r2SCAN+rVV10 run on DyK3Se6Y2 (#12) finished: distance to the next valence band = 0.00 eV
r2SCAN+rVV10 run on GeIn2Na2Se6 (#9) finished: distance to the next valence band = 0.01 eV
r2SCAN+U run on Ni2O7Y2 (#227) finished: distance to the next valence band = 0.00 eV
r²SCAN run on Bi3O12SbW2 (#1) finished: distance to the next valence band = 0.61 eV
r²SCAN run on CaCdF6Tl2 (#123) finished: distance to the next valence band = 0.23 eV
r2SCAN+rVV10 run on Cl3FRb4 (#65) finished: distance to the next valence band = 0.03 eV
r²SCAN run on AlCo2SbTa2 (#122) finished: distance to the next valence band = 0.00 eV
r²SCAN run on As2K3O5Rb (#8) finished: distance to the next valence band = 0.50 eV
r2SCAN+rVV10 run on Br6InMgSc (#149) finished: distance to the next valence band = 1.44 eV
r²SCAN run on Cs2LiO4P (#36) finished: distance to the next valence band = 0.00 eV
r2SCAN+rVV10 run on C7H8N2OS2 (#2) finished: distance to the next valence band = 0.04 eV
r²SCAN run on Ca4Nb2O9 (#14) finished: distance to the next valence band = 0.00 eV
r²SCAN run on HInS2 (#31) finished: distance to the next valence band = 0.17 eV
r²SCAN run on Na4P4O12·4H2O (P-1) finished: distance to the next valence band = 0.01 eV
r²SCAN run on F10KY3 (#225) finished: distance to the next valence band = 0.00 eV
r²SCAN run on CaMg3O12Si4 (#5) finished: distance to the next valence band = 0.04 eV
r2SCAN+rVV10 run on CsSn2Br5 (I4/mcm) finished: distance to the next valence band = 0.00 eV
r2SCAN+rVV10 run on KPSr (#62) finished: distance to the next valence band = 0.00 eV
r²SCAN run on AcAl3B4O12 (#155) finished: distance to the next valence band = 0.38 eV
r²SCAN run on CaFNaO (#123) finished: distance to the next valence band = 0.00 eV
r²SCAN run on AgBS2O8 (P4/ncc) finished: distance to the next valence band = 0.00 eV
r2SCAN+rVV10 run on Ag2Se4TiTl2 (#21) finished: distance to the next valence band = 0.27 eV
r2SCAN+rVV10 run on Cs2LaPrS4 (#10) finished: distance to the next valence band = 0.00 eV
r2SCAN+rVV10 run on C18H24CdN10O6 (#2) finished: distance to the next valence band = 0.06 eV